AuBSe2 in I-42d by DFT (LDA) → electron band mass 0.08 mₑ